First-principles data

crystal; case; method; remark; desorption energy [eV]
otherwise clean A-face InP(111) in the 2×2 reconstruction; reaction Cl* → Cl(g) (desorption of a radical) at a surface In atom, one P neighbor left uncapped, A_cell = 1.80 nm²; RPBE//r²SCAN+rVV10; not checked against measurements; 2.49